DFT results

orthorhombic ordered Cs0.5Rb0.5Br0.75I0.25 in Cmmm by AM05 → excess enthalpy over a mechanical mixture of Cmmm Rb4Br3I and Cmmm Cs4Br3I 4.676 meV per atom